DFT results

At the HSEsol level, Ga₂TeS (P3̄m1) (shear strain of +4.5% between the [11̄00] and [0001] directions) shows a calculated band gap of 1.4 eV. According to SCAN+rVV10, Sr₂SbI (R3̄m) has a calculated band gap of 1.4 eV. According to GGA-PBEsol, ZrMoGe2Si2 (C2/m) (remark: without LO-TO splitting) has a highest-frequency Γ mode without LO–TO splitting of 312 cm⁻¹. At the SevenNet-l3i5 (machine-learned potential) level, RhCuTe₄ (P2/m) (ε_[100] = +0.8%, uniaxial) shows a minimum optical phonon frequency ω_min at the Γ point (imaginary modes negative) of 34.41 cm⁻¹. At the MGGAC level, Ag₂PbTiS₂Se₂ (C2) (lattice parameters set to Ag₂PbSnS₂Se₂ values) shows a calculated minimum vertical band gap of 0.586 eV. According to MACE-MPA-0 (machine-learned potential), CsKIn₂O₂ (Cm) has a volume of 28 Å³/atom. According to GGA-PBEsol, Y₂ScAlN₄ (R3m) (remark: without LO-TO splitting) has a highest-frequency Γ mode without LO–TO splitting of 637 cm⁻¹. According to PET-MAD-S 1.6 (machine-learned potential), Li₂InAsS₄ (I4̄2m) (remark: without LO-TO splitting) has a highest-frequency Γ mode without LO–TO splitting of 393 cm⁻¹.